Calculated properties

1. bixbyite indium(III) oxide, pair made of a F interstitial defect and a H interstitial defect, charge +1, spin 1/2, about C1 symmetry, nucleus: In with 6 O at 2.08 to 2.27 Å, 2.27 Å from the atom with the most spin: DD-PBE0 on HSE06 geometries (remark: the defect's images may have set the spin's place) quadrupolar coupling constant CQ of ¹¹⁵In 246 MHz, site spin magnetisation (Voronoi-cell integration) -0.009 electrons